Computed values

| Formula | Space group | Case | Method | Remark | Result |
|---|---|---|---|---|---|
| B2 iron monoaluminide | - | Ru substituting for Al, 1 of 16 replaced | LDA | doubtful | total spin magnetic moment of the cell 9.28 μB |
| trigonal Zn₅Hg₃S₃Se₅ | P3m1 | Ag substituting for Hg (next to 4 S), 1 of 9 replaced | LDA | doubtful | total spin magnetic moment of the cell 0.201 μB; maximum site-projected spin moment 0.038 μB |
| tetragonal Al₄NiCo₃ | P4/mmm | Mn substituting for Co (site 2 of 2), 1 of 12 replaced | PBEsol | doubtful | total spin magnetic moment of the cell 0.315 μB |
| monoclinic ordered Ga₀.₆₂₅Al₀.₃₇₅P | Pm | Sn substituting for P (site 1 of 8), 1 of 16 replaced | PBEsol | doubtful: the moment doesn't fit the electron count, so bands are partly filled on this k-mesh | total spin magnetic moment of the cell 0.556 μB; maximum site-projected spin moment 0.094 μB |
| In3Se4 | R-3m | Mo substituting for In (6-fold site), 1 in 12 | r2SCAN+rVV10 | doubtful | total spin magnetic moment of the cell 2.889 μB |
| rhombohedral lanthanum aluminium oxide | R-3c | Ni substituting for Al, with 12.5% nickel | PBEsol | - | total spin magnetic moment of the cell 1 μB; maximum site-projected spin moment 0.768 μB |
| copper(II) tetracyanidoborate | - | P substituting for N (site 1 of 3) in a sheet, 1 of 8 replaced | PBEsol | - | total spin magnetic moment of the cell 1 μB; maximum site-projected spin moment 0.679 μB |
| wurtzite cadmium(II) selenide | - | C substituting for Se, 1 of 18 replaced | PBEsol | doubtful: the moment doesn't fit the electron count, so bands are partly filled on this k-mesh | total spin magnetic moment of the cell 1.25 μB; maximum site-projected spin moment 0.456 μB |
| rhombohedral MnBaS₂O₈ | R-3 | neutral O-site vacancy (3-fold site), supercell size: 36 atoms | PBEsol | - | total spin magnetic moment of the cell 15 μB; maximum site-projected spin moment 4.306 μB |
| Ruddlesden-Popper Sr2TiO4 | I4/mmm | Ru substituting for Ti, 1 in 5 | r²SCAN | - | total spin magnetic moment of the cell 2 μB; maximum site-projected spin moment 1.438 μB |
| cubic IrMgNaH₆ | F-43m | neutral H-site vacancy, supercell size: 36 atoms | r2SCAN+SOC | - | total spin magnetic moment of the cell 0.981 μB; maximum site-projected spin moment 0.339 μB; highest atom-resolved orbital moment mL in absolute value 0.007 μB |
| monoclinic ordered SrS₀.₂₅Se₀.₇₅ | P2/c | neutral Sr-site vacancy (next to 1 S and 5 Se), supercell size: 32 atoms | r²SCAN | doubtful: the moment doesn't fit the electron count, so bands are partly filled on this k-mesh | total spin magnetic moment of the cell 1.667 μB; maximum site-projected spin moment 0.269 μB |